[PBE] rhombohedral aluminum fluoride: rigidity modulus = 59 GPa, Young's modulus E = 116 GPa
[r²SCAN] LaNi4Zn in P-6m2: rigidity modulus = 54.3 GPa, Young's modulus E = 144 GPa
[r²SCAN] ZrIn3 intermetallic in Pm-3m, No. 221: rigidity modulus = 20 GPa, Young's modulus E = 55 GPa
[r²SCAN] tungsten rhenium boride (WReB2) in Amm2, No. 38: rigidity modulus = 156 GPa, Young's modulus E = 410 GPa
[r²SCAN] Sc2Sb in P4/nmm: rigidity modulus = 46.9 GPa, Young's modulus E = 117 GPa
[r²SCAN] sodium lutetium fluoride in P1, No. 1: rigidity modulus = 48.8 GPa, Young's modulus E = 124 GPa
[r2SCAN+rVV10] Cl1 Eu2 I3 in Pmc21, No. 26: rigidity modulus = 11 GPa, Young's modulus E = 29 GPa
[r²SCAN] C1 Eu1 Nb2 Si2 in P4/mmm, No. 123: rigidity modulus = 82.2 GPa, Young's modulus E = 207 GPa
[r²SCAN] AlB2-type zirconium diboride: rigidity modulus = 237.5 GPa, Young's modulus E = 538 GPa; vs measured: shear modulus 225 GPa (298 K, common value for TiB2, ZrB2 and HfB2), Young's modulus 524 GPa (ceramic, 298 K, extrapolated to zero porosity)
[r2SCAN+rVV10] tantalum pentafluoride in I4/m, No. 87: rigidity modulus = 26.9 GPa, Young's modulus E = 64.3 GPa
[r²SCAN] Fe4 Ge3 Ni2 Si3 Y3 in Imm2, No. 44: rigidity modulus = 69 GPa, Young's modulus E = 174 GPa
[r2SCAN+rVV10] silver gold telluride (AgAuTe) in P21/c, No. 14: rigidity modulus = 15.2 GPa, Young's modulus E = 40.5 GPa
[r²SCAN] κ-Co3AlC in Pm-3m, No. 221: rigidity modulus = 122 GPa, Young's modulus E = 310 GPa
[r²SCAN] tungsten cobalt boride (W3CoB) in Cmcm, No. 63: rigidity modulus = 120 GPa, Young's modulus E = 316 GPa
[r2SCAN+rVV10] Cu2 Ga1 I1 Se2 in I-4m2, No. 119: rigidity modulus = 25 GPa, Young's modulus E = 65 GPa
[r2SCAN+rVV10] rubidium radium uranium oxide (Rb4RaU3O12) in Cm, No. 8, ISPIN = 1: rigidity modulus = 23.2 GPa, Young's modulus E = 62.4 GPa
[r2SCAN+rVV10] mercury gold iodide (HgAuI3) in Cc, No. 9: rigidity modulus = 6 GPa, Young's modulus E = 15 GPa
[r2SCAN+rVV10] Lu3ZnP3S in R3m: rigidity modulus = 56 GPa, Young's modulus E = 138 GPa
[r²SCAN] Ni2ZnGa intermetallic in P4/mmm, No. 123: rigidity modulus = 40 GPa, Young's modulus E = 110 GPa
[r²SCAN] Sc3Ni2In4 in P-6: rigidity modulus = 56.5 GPa, Young's modulus E = 141 GPa
[r²SCAN] chromium gallium germanide (Cr6GaGe) in Pm-3, No. 200, ISPIN = 1: rigidity modulus = 140 GPa, Young's modulus E = 353 GPa
[r²SCAN] sodium nitrate in P-1, No. 2: rigidity modulus = 6 GPa, Young's modulus E = 17 GPa; vs measured: NaNO3 (nitratine, R-3c): shear modulus 12 GPa (single crystal, 298 K, isotropic average)
[r²SCAN] nickel diphosphide in Pnnm, No. 58: rigidity modulus = 102.4 GPa, Young's modulus E = 251 GPa
[r²SCAN] ThZrMn4 in Cmc21: rigidity modulus = 55 GPa, Young's modulus E = 129 GPa